Simulation summary

Formula; System; Method; Remark; Thermodynamic threshold (T = 0 K) [eV]
gas-phase dissociative ionization e⁻ + S(OH)(OEt) → S(OEt) + OH⁺ + 2 e⁻; -; r2SCAN-D4//ωB97X-D3(BJ); not checked against measurements; 15.99
the gas-phase dissociative electron attachment e⁻ + GaHI2 → GaI2⁻ + H; -; PBE0-D3(BJ)//ωB97X-D3(BJ); not checked against measurements; -0.18
gas-phase dissociative ionization e⁻ + SnMe3(vinyl) → SnMe2(vinyl) + CH3⁺ + 2 e⁻; -; ωB97M-V//ωB97X-D3(BJ); not checked against measurements; 12.70
the gas-phase dissociative ionization e⁻ + SnHF → SnF + H⁺ + 2 e⁻; -; B2GP-PLYP-D3(BJ)//ωB97X-D3(BJ); not checked against measurements; 16.03
gas-phase dissociative electron attachment e⁻ + MoO(Me-amd)2 → Mo(Me-amd)2⁻ (rearranged) + O; Me-amd: N,N'-dimethylacetamidinato; PBE0-D3(BJ)//ωB97X-D3(BJ); not checked against measurements; 7.42
gas-phase dissociative electron attachment e⁻ + Co(CO)2(NO)(OH2) → Co(CO)(NO)(OH2)⁻ (as loosely held pieces) + CO; -; ωB97M-V//ωB97X-D3(BJ); "not checked against measurements; spin-contaminated"; -0.12
the gas-phase dissociative electron attachment e⁻ + ZrCl2(NEt2) → ZrCl2⁻ + NEt2; -; ωB97M-V//ωB97X-D3(BJ); not checked against measurements; 2.52
the gas-phase dissociative ionization e⁻ + Ga(allyl)2 → Ga(allyl) + allyl⁺ + 2 e⁻; -; B2GP-PLYP-D3(BJ)//ωB97X-D3(BJ); not checked against measurements; 8.61
gas-phase dissociative electron attachment e⁻ + AuCl(CNMe) → AuCl + CNMe⁻ (as loosely held pieces); CNMe: methyl isocyanide; B2GP-PLYP-D3(BJ)//ωB97X-D3(BJ); not checked against measurements; 3.15
gas-phase dissociative electron attachment e⁻ + BCl2(OiPr) → BCl(OiPr) + Cl⁻; -; PBE0-D3(BJ)//ωB97X-D3(BJ); not checked against measurements; 1.55
gas-phase dissociative ionization e⁻ + AlMe(O2CH) → AlMe⁺ + O2CH + 2 e⁻; -; r2SCAN-D4//ωB97X-D3(BJ); not checked against measurements; 11.80
e + GeF3(OH) → OH + GeF3+ + 2e (dissociative ionization, gas phase); -; PBE0-D3(BJ)//ωB97X-D3(BJ); not checked against measurements; 14.39
gas-phase dissociative ionization e⁻ + SiF3(OMe) → SiF2(OMe) + F⁺ + 2 e⁻; -; r2SCAN-D4//ωB97X-D3(BJ); not checked against measurements; 24.38
gas-phase dissociative ionization e⁻ + Sn(OH)(OiPr) → Sn(OiPr) + OH⁺ + 2 e⁻; -; PBE0-D3(BJ)//ωB97X-D3(BJ); not checked against measurements; 16.92
the gas-phase ion-pair formation e⁻ + Ru(EtCp)2 → Ru(EtCp)⁺ + EtCp⁻ + e⁻; -; PBE0-D3(BJ)//ωB97X-D3(BJ); not checked against measurements; 9.74
dipolar dissociation (DD) channel e⁻ + InCl2(OH) → [OH]⁻ + [InCl2]⁺ + e⁻ (gas phase); -; PBE0-D3(BJ)//ωB97X-D3(BJ); not checked against measurements; 9.87
the gas-phase dissociative ionization e⁻ + La(SiH3)Cl2 → La(SiH3)Cl + Cl⁺ + 2 e⁻; -; PBE0-D3(BJ)//ωB97X-D3(BJ); not checked against measurements; 18.21
electron-induced loss of a singly charged iodine cation from gas-phase GaF2I leaving neutral GaF2 and 2 free electrons; -; PBE0-D3(BJ)//ωB97X-D3(BJ); not checked against measurements; 13.28
the gas-phase ion-pair formation e⁻ + FeOCl → FeO⁺ + Cl⁻ + e⁻; -; PBE0-D3(BJ)//ωB97X-D3(BJ); "not checked against measurements; a ground state's spin is unsure"; 9.10
gas-phase dissociative electron attachment e⁻ + Rh(hfac)(CO)2 → Rh(CO)2 + hfac⁻; hfac: hexafluoroacetylacetonato; PBE0-D3(BJ)//ωB97X-D3(BJ); not checked against measurements; 0.35
the gas-phase ion-pair formation e⁻ + SnF3(NH2) → SnF3⁻ + NH2⁺ + e⁻; -; ωB97M-V//ωB97X-D3(BJ); not checked against measurements; 10.07
gas-phase dissociative electron attachment e⁻ + GeMe2I2 → GeMe2I + I⁻; -; ωB97M-V//ωB97X-D3(BJ); not checked against measurements; -0.10
gas-phase ion-pair formation e⁻ + AlCl(NHMe) → AlCl⁻ + NHMe⁺ (rearranged) + e⁻; -; CCSD(T)//ωB97X-D3(BJ); not checked against measurements; 7.99
gas-phase dissociative electron attachment e⁻ + SiH2(OMe)2 → SiH2(OMe) + OCH3⁻; -; PBE0-D3(BJ)//ωB97X-D3(BJ); not checked against measurements; 3.35